Simulation summary

Task: estimate the r2SCAN+D4 result for monoclinic Bi$_2$S$_2$ICl (Pm) (remark: doubtful: it includes the strain energy of another functional's geometry).
Answer: enthalpy of mixing ΔH$_{mix}$ from the P3m1 end members BiSCl and BiSI 4.044 meV per atom

Task: estimate the MACE-MPA-0 (machine-learned potential) result for hexagonal LaZnSi (P6$_3$/mmc).
Answer: elastic stiffness constant C$_{44}$ 48.89 GPa, Poisson's ratio from the Hill-averaged bulk and shear moduli 0.206, v$_L$ (polycrystal) 4.850 km s⁻¹, transverse sound velocity v$_t$ of the polycrystalline aggregate 2.951 km s⁻¹ and Debye temperature from elastic wave velocities 343.9 K

Q: What does PET-OMat-S (machine-learned potential) give for trigonal TaV$_2$SiC$_4$ (P3m1) (+2% equibiaxial strain in (10-10), other strain components zero)?
A: The lowest zone-center optical phonon frequency (negative if imaginary) is 68.39 cm-1.

Task: estimate the SevenNet-l3i5 (machine-learned potential) result for tetragonal Ir$_5$Cu (P4/mmm).
Answer: formation energy from the elements 0.0 eV atom⁻¹

Q: What does GGA-PBEsol give for rhombohedral In$_3$AlP$_3$Sb (R3m)?
A: The elastic stiffness constant C$_{44}$ is 25.43 GPa, the Poisson's ratio from the Hill-averaged bulk and shear moduli is 0.305, the Vickers hardness H$_V$ from an empirical formula is 4.106 GPa, the v$_L$ (polycrystal) is 4.570 km s⁻¹, the transverse sound velocity v$_t$ of the polycrystalline aggregate is 2.420 km s⁻¹ and the Debye temperature from elastic wave velocities is 271.1 K.

Q: What does r²SCAN give for monoclinic Ca$_3$Zn$_2$P$_4$ (C2/m)?
A: The volume is 20 Å3/atom.

Q: What does r²SCAN give for rhombohedral CaAl$_2$SnO$_6$ (R3)?
A: The volume is 10 Å3/atom.

Q: What does DFT-LDA give for YPt2Cu (P4/mmm) (on the lattice of YPt2Pd)?
A: The theoretical bandgap is 0.0 eV.

Q: What does HLE17 give for tetragonal RbSrAs (P4/nmm)?
A: The electron band mass is 0.28 mₑ.

Task: estimate the DFT-LDA result for CsRbPb2STe2 (Cm).
Answer: theoretical E$_g$ (direct) 1.290 eV

Q: What does GGA-PBEsol give for orthorhombic SrMgZn$_2$H$_4$F$_4$ (Cmmm)?
A: The formation energy from the elements is -1.5 eV atom⁻¹.

Q: What does GGA-PBEsol give for MnAs2 (Pnnm)?
A: The volume is 15 Å3/atom.

Q: What does DFT-LDA give for rhombohedral InBiTe$_2$ (R3m)?
A: The electron band mass is 0.23 mₑ.

Task: estimate the MACE-MPA-0+D3(BJ) (machine-learned potential) result for monoclinic ScGa$_2$AlO$_6$ (C2/m).
Answer: lowest zone-center optical phonon frequency (negative if imaginary) -78.82 cm-1

Task: estimate the MACE-MPA-0 (machine-learned potential) result for orthorhombic NbNi$_5$ (Cmmm).
Answer: volume 12 Å3/atom

Task: estimate the r²SCAN result for tetragonal ScIn$_2$Al (P4/mmm) (same cell size and shape as YIn$_2$Al) (remark: without LO-TO splitting).
Answer: highest Γ-point phonon frequency 201 cm-1

Task: estimate the MS0 result for monoclinic Zr$_6$Al$_2$GaC$_3$ (C2/m).
Answer: theoretical bandgap 0.0 eV

Experiment gives BeTe (F-43m) a band gap of 2.8 eV (indirect).
Q: What does r2SCAN+rVV10 give for tetragonal beryllium telluride (BeTe) (P4/nmm)?
A: The theoretical bandgap is 2.2 eV.

Q: What does WC give for cubic Zr$_6$GaSb (Pm-3) (same cell size and shape as Ta$_6$GaSb)?
A: The theoretical bandgap is 0.0 eV.

Q: What does GGA-PBEsol give for CaRuSi2 (P4/mmm)?
A: The ρ × λ (directional average) is 14.03 10⁻¹⁶ Ω m², the basal-plane ρλ is 13.89 10⁻¹⁶ Ω m², the product of resistivity and electron mean free path along the c direction is 14.31 10⁻¹⁶ Ω m², the Poisson's ratio from the Hill-averaged bulk and shear moduli is 0.272, the v$_L$ (polycrystal) is 6.258 km s⁻¹ and the transverse sound velocity v$_t$ of the polycrystalline aggregate is 3.505 km s⁻¹.

Task: estimate the r²SCAN result for monoclinic Ag$_3$Tl$_2$BiO$_6$ (C2/m) (biaxial ε$_∥$ = +0.8%, (100) plane) (remark: without LO-TO splitting).
Answer: highest Γ-point phonon frequency 533 cm-1

Task: estimate the r²SCAN result for rhombohedral Pb$_3$SnO$_6$ (R-3).
Answer: electron band mass 2.38 mₑ

Task: estimate the DFT-LDA result for rhombohedral CsClI$_6$ (R-3m).
Answer: B$_0$ 15 GPa

Task: estimate the r²SCAN result for tetragonal MnPt$_8$ (I4/mmm) (applied [100]–[001] shear of +2.25%) (remark: without LO-TO splitting).
Answer: highest Γ-point phonon frequency 218 cm-1